Σ = 9 (114) CSL boundary in copper with the atom at the expanded site replaced by sulfur / LDA (Quantum ESPRESSO, on a learned potential's structure) / ΔE_seg per defect: -0.178 eV / grain boundary formation energy: 0.704 J m⁻²
P-decorated Σ3(112) GB in W (interstitial position 1) / r²SCAN (our DFT code, on a learned potential's structure, coarse mesh) / ΔE_seg per defect: -0.89 eV
Σ3(111) grain boundary in Mo with C in hole 1 and S in hole 3 and its roomy atom taken out / PET-MAD (a learned potential) / ΔE_seg per defect: -1.71 eV / grain boundary formation energy: -0.514 J m⁻² / grain boundary excess volume: 1.10 Å
Σ11(113) GB in Rh with substitutional B at the compressed site / PET-MAD (a learned potential, grain ang: 18, relaxed ang: 12) / ΔE_seg per defect: -0.398 eV / grain boundary formation energy: -0.106 J m⁻² / grain boundary excess volume: 0.671 Å
a Σ5 twist (100) grain boundary in Cu, second form, with C in hole 1 and C in hole 2 / PET-MAD (a learned potential) / ΔE_seg per defect: -0.531 eV / grain boundary formation energy: 0.523 J m⁻² / grain boundary excess volume: 0.617 Å
S-doped Mo Σ3(111) GB (substitution at the compact site) / LDA (VASP, on a learned potential's structure) / ΔE_seg per defect: -2.20 eV / grain boundary formation energy: -0.0485 J m⁻²
W Σ13(510) grain boundary with S at interstitial site 1 in a 2-fold supercell / PET-MAD (a learned potential) / ΔE_seg per defect: -3.86 eV / grain boundary excess volume: 0.393 Å
Mo Σ5(310) grain boundary with P at interstitial site 1 / PET-MAD (a learned potential) / ΔE_seg per defect: -2.11 eV / grain boundary excess volume: 0.766 Å
P-decorated Σ3(112) GB in Ir (interstitial position 1) / PET-MAD (a learned potential, grain ang: 16, relaxed ang: 12) / ΔE_seg per defect: -0.876 eV / grain boundary formation energy: 0.0981 J m⁻² / grain boundary excess volume: 0.768 Å
O-doped Cu Σ9(114) grain boundary (interstitial site 1) / PET-MAD (a learned potential) / ΔE_seg per defect: -0.628 eV / grain boundary formation energy: 0.313 J m⁻² / grain boundary excess volume: 0.480 Å
Σ5 twist (100) grain boundary in Co, second form, with S in hole 1 and S in hole 2 / PET-OMATPES (a learned potential) / ΔE_seg per defect: -2.12 eV / grain boundary formation energy: -0.58 J m⁻² / grain boundary excess volume: 0.801 Å
Mo Σ5(310) GB + P_i (site 1) + F_Mo (loose site) / PET-MAD (a learned potential) / ΔE_seg per defect: -2.39 eV / grain boundary formation energy: -3.22 J m⁻² / grain boundary excess volume: 1.86 Å
Ru (10-11) GB with O_i (site 3) + V_Ru (tight site) / PET-MAD (a learned potential) / ΔE_seg per defect: -1.44 eV / grain boundary formation energy: -0.368 J m⁻² / grain boundary excess volume: 0.893 Å
a Σ7(123) grain boundary in Mo with C in hole 1 / PET-MAD (a learned potential, grain ang: 18, relaxed ang: 13) / ΔE_seg per defect: -1.54 eV / grain boundary formation energy: 0.424 J m⁻² / grain boundary excess volume: 0.238 Å
H-decorated Σ11(113) boundary in Ir (interstitial position 1) / PET-MAD (a learned potential) / ΔE_seg per defect: -0.33 eV / grain boundary formation energy: 0.0249 J m⁻² / grain boundary excess volume: 0.250 Å
(10-13) ruthenium grain boundary in its second structural form with one S atom each on the spacious and tight substitutional sites / r²SCAN (VASP, on a learned potential's structure, coarse mesh) / ΔE_seg per defect: -1.66 eV / grain boundary formation energy: -1.21 J m⁻²
Co Σ5(210) grain boundary with Si at interstitial site 1 / PET-OMATPES (a learned potential) / ΔE_seg per defect: -1.01 eV / grain boundary formation energy: 0.323 J m⁻² / grain boundary excess volume: 0.836 Å
vacancy-containing (10-12) grain boundary in ruthenium (expanded site and compressed site both vacant) / PET-MAD (a learned potential) / ΔE_seg per defect: -2.26 eV / grain boundary formation energy: 0.737 J m⁻² / grain boundary excess volume: 0.0836 Å
(10-11) grain boundary in Ru with C in hole 1 and C in hole 2 and its roomy atom taken out, in a 2-fold cell / PET-MAD (a learned potential) / ΔE_seg per defect: -0.37 eV / grain boundary excess volume: 0.805 Å
(11-24) GB in Ru with F inserted in interstice 1 / PET-MAD (a learned potential) / ΔE_seg per defect: -1.44 eV / grain boundary formation energy: 0.982 J m⁻² / grain boundary excess volume: 0.516 Å
Σ13(510) molybdenum grain boundary containing one vacancy at the small-volume site per 3-fold cell / PET-MAD (a learned potential) / ΔE_seg per defect: -0.39 eV / grain boundary formation energy: 2.16 J m⁻² / grain boundary excess volume: 0.272 Å
a Σ7(123) grain boundary in Co, second form, with S in hole 1 and B in hole 2 / PET-OMATPES (a learned potential) / ΔE_seg per defect: -2.11 eV / grain boundary formation energy: -1.38 J m⁻² / grain boundary excess volume: 0.668 Å
(20-23) GB in Ru with O and C interstitials at sites 1 and 3 respectively / PET-MAD (a learned potential) / ΔE_seg per defect: -1.17 eV / grain boundary excess volume: 0.579 Å
a Σ3(111) grain boundary in Mo with O in hole 2 and O in hole 3 / PET-MAD (a learned potential) / ΔE_seg per defect: -2.45 eV / grain boundary excess volume: 0.806 Å
Σ3(112) boundary in molybdenum with O occupying interstitial void 1 and S substituting for Mo at the compressed site / PET-MAD (a learned potential) / ΔE_seg per defect: -1.69 eV / grain boundary excess volume: 1.60 Å
a Σ9(221) grain boundary in Co with N in hole 1 / r2SCAN / ΔE_seg per defect: -0.674 eV / grain boundary excess volume: 0.425 Å
a Σ5 twist (100) grain boundary in Co, second form, with B in hole 1 and B in hole 2 and B for its roomy atom / PET-OMATPES (a learned potential) / ΔE_seg per defect: -1.61 eV / grain boundary formation energy: -0.896 J m⁻² / grain boundary excess volume: 0.796 Å
a Σ11(113) grain boundary in Ir with S for its tight atom / PET-MAD (a learned potential) / ΔE_seg per defect: -0.47 eV / grain boundary excess volume: 1.39 Å
a Σ11(113) grain boundary in Rh with Si in hole 1 / PET-MAD (a learned potential) / ΔE_seg per defect: -0.537 eV / grain boundary formation energy: -0.289 J m⁻² / grain boundary excess volume: 1.00 Å
Cu Σ7(111) twist GB with Si_Cu at the compressed site / PET-MAD (a learned potential) / ΔE_seg per defect: -0.0670 eV / grain boundary formation energy: 0.342 J m⁻² / grain boundary excess volume: 0.410 Å
Σ = 13 (320) CSL boundary in copper with the expanded lattice site left vacant in a 3-fold cell / PET-MAD (a learned potential) / ΔE_seg per defect: 0.227 eV / grain boundary formation energy: 1.16 J m⁻² / grain boundary excess volume: 0.417 Å
a Σ5(210) grain boundary in Rh with P in hole 1 / PET-MAD (a learned potential, grain ang: 18, relaxed ang: 12) / ΔE_seg per defect: -2.37 eV / grain boundary formation energy: -0.962 J m⁻² / grain boundary excess volume: 0.856 Å